First-principles data

an extra Sc atom in amorphous Si3N4, charge +3, Fermi level at mid-gap, mean over cells' lowest sites by r²SCAN (remark: not checked against measurements; a learned potential made the glass; the guest binds to a flaw of the glass in some cells; the glass settled further in some cells) → formation energy with μ_Sc = E(bulk Sc) -0.33 eV, solution energy relative to an isolated Sc atom -4.34 eV
titanium carbide (Fm-3m), Ni_C center, chemical potentials bounded by the elemental phases or spontaneous vacancy formation, competing compounds not considered by RPBE on r²SCAN geometries (remark: not checked against measurements) → Ni impurity formation energy in the Ti-rich limit, referenced to bulk Ni 2.83 eV, Ni impurity formation energy in the C-rich limit, referenced to bulk Ni 3.33 eV
amorphous Si2N2O with one added In atom, q = +1, midgap Fermi level, mean over the most stable site in each supercell by HSE06 on r²SCAN geometries (remark: not checked against measurements; a learned potential made the glass) → solution energy relative to an isolated In atom -1.00 eV
copper (Fm-3m), one nitrogen atom captured by a single vacancy, N coordinated by 5 Cu, vacancy formation energy included, N from NH3 releasing H2 by r²SCAN+rVV10 on rescaled r²SCAN geometries (remark: not checked against measurements) → dissolution energy neglecting zero-point vibrations 3.76 eV, solution energy with zero-point vibrational energy (ZPVE) evaluated at the r2SCAN level 3.33 eV
interstitial Y in a-SiN:H with 20 at.% H, q = +3, midgap Fermi level, mean over the most stable site in each supercell by r²SCAN+rVV10 on r²SCAN geometries (remark: not checked against measurements; the glass is a bond-switching model) → formation energy with μ_Y = E(bulk Y) -0.31 eV, solution energy relative to an isolated Y atom -4.65 eV
an extra Zn atom in hydrogenated amorphous silicon carbonitride (SiCN:H) with 21% H, charge +1, Fermi level at mid-gap, mean over cells' lowest sites by r²SCAN+rVV10 on r²SCAN geometries (remark: not checked against measurements; the glass is a bond-switching model; the guest binds to a flaw of the glass in some cells; charge or spin leaves the guest in some cells) → formation energy with μ_Zn = E(bulk Zn) 0.83 eV, solution energy relative to an isolated Zn atom -0.86 eV
amorphous SiOCN with 11% H (modelled as Si40O40N18C10H14), one H2O molecule, at one cell's lowest site, centred 1.97 Å from the nearest atom of the undisturbed glass, closest contact H to O 1.88 Å by r²SCAN+rVV10 (remark: not checked against measurements; the glass is a bond-switching model; for the intact gas, which may also react with the glass) → dissolution energy (referenced to the free gas, negative if favorable) -0.81 eV, vibrational zero-point contribution to the solution energy E_sol 0.10 eV
hafnium nitride (Fm-3m), W_Hf center, chemical potentials bounded by the elemental phases or spontaneous vacancy formation, competing compounds not considered by r²SCAN (remark: not checked against measurements) → W impurity formation energy in the Hf-rich limit, referenced to bulk W 3.27 eV, W impurity formation energy in the N-rich limit, referenced to bulk W 2.39 eV
amorphous Si3N4 with one added Cu atom, q = +2, midgap Fermi level, mean over the most stable site in each supercell by r²SCAN+rVV10 on r²SCAN geometries (remark: not checked against measurements; a learned potential made the glass; the guest binds to a flaw of the glass in some cells) → formation energy with μ_Cu = E(bulk Cu) 2.85 eV, solution energy relative to an isolated Cu atom -1.28 eV
Zr (P63/mmc), interstitial N, most stable site, N next to 6 Zr, N taken from NH3 with release of H2 by r²SCAN (remark: this method missed its lab check on heats of solution) → dissolution energy neglecting zero-point vibrations -3.16 eV, zero-point-corrected energy of solution ΔE_sol -3.59 eV
purple plague (Fm-3m), V_Al–N complex, N adjacent to 4 Al, after one lattice Au hops into the Al vacancy, counting the cost of creating the vacancy, NH3 as N source with H2 evolved, pure Al as sink for the removed atom by r²SCAN+rVV10 on rescaled r²SCAN geometries (remark: not checked against measurements) → dissolution energy neglecting zero-point vibrations 2.85 eV, solution energy with zero-point vibrational energy (ZPVE) evaluated at the r2SCAN level 2.41 eV
ruthenium aluminide (Pm-3m), Zn_Ru center by PBEsol on r²SCAN geometries (remark: not checked against measurements) → solution energy of Zn relative to bulk Zn and bulk Ru 0.42 eV